We ran HSE06 on Ni_Mn^0 (site 2 of 2) in NiMn3F8 (space group P2/m) (24-atom cell) and found that its computed largest gap near E_F is 4.335 eV, its computed E_gap (HOMO-LUMO) is 4.335 eV, its net spin magnetization integrated over the cell is 9 Bohr magnetons and its maximum atom-resolved spin moment is 4.645 Bohr magnetons. We ran RPBE on the (010) surface of PtAu3 (space group C2/m) (4.3 Å film) (remark: doubtful: it includes the strain energy of another functional's geometry) and found that its E_surf is 1.19 J m-2. We ran r2SCAN on V_N^0 (next to 1 Al and 3 In) in AlInN2 (space group P3m1) (36-atom cell) and found that its average outward displacement of the defect's nearest neighbors is -0.065 angstrom and its maximum displacement of a host atom from its unrelaxed position is 0.236 angstrom. We ran PBEsol on Al2ZrHfN4 (space group P2/m) (remark: doubtful: it includes the strain energy of another functional's geometry) and found that its ΔH_mix relative to ZrAlN2 (P-3m1) and HfAlN2 (P-3m1) is -1.623 meV atom⁻¹. We ran PBE on Ba6N2BiSb (space group P-6m2) (remark: doubtful) and found that its isotropic Poisson ratio (VRH) is 0.324. We ran PBE on the (0001) surface of Ni3S2 (space group R32) (4.8 Å film) and found that its avg. NN distance r_NN is 2.182 angstrom, its film thickness t from the outermost nuclear positions is 3.952 angstrom and its shortest interatomic distance is 2.172 angstrom. When Al_Mn in a sheet of Bi2MnTe4 (1 in 4) is calculated with PBE, the ΔE_sub is -0.31 eV. When V_Se^0 in LuRbSe2 (space group R-3m) (28-atom cell, from the pure elements) is calculated with PBE+D3(BJ) (remark: doubtful: it includes the strain energy of another functional's geometry), the ΔE_f is 4.85 eV. When a sheet of GeSb2Se2Te2 (space group R3m) (1 layer) is calculated with rev-vdW-DF2, the avg. NN distance r_NN is 2.880 angstrom, the height difference Δz between the highest and lowest atoms is 10.52 angstrom and the unit-cell parameter a is 4.124 angstrom. We ran LDA on TaSnS3Se (space group Pm) and found that its average DOS within approximately ±0.2 eV of the Fermi level is 0.372 states/eV per atom. We ran PBE on a 2D sheet of Mo3Se5S (remark: doubtful: the cell and its end members may not have kept one structure) and found that its E_mix (reference: MoSe2 and MoS2 sheets of the same type) is 0.033 meV atom⁻¹. When a (110)-oriented film of ZrSi2 (about 7 Å thick, with Ta for the outermost Zr) is calculated with r2SCAN, the vacuum work function is 3.85 eV. We ran r2SCAN on a (001)-oriented film of FeNi (about 9 Å thick ({110} on the underlying cubic axes), with Ru for the outermost Fe) and found that its vacuum work function is 4.33 eV. When a (10-10)-oriented film of Al6C3SeS2 (about 10 Å thick ({11-20} on the underlying hexagonal axes)) is calculated with PBEsol, the IP is 4.83 eV. When a (11-20) slab of Zn2MgS3 (space group P3m1) (7.7 Å film) is calculated with HSE06, the computed minimum direct energy gap is 3.904 eV. We ran HSE06 on Sb2STe2 (space group C2/m) and found that its computed band gap is 0.38 eV.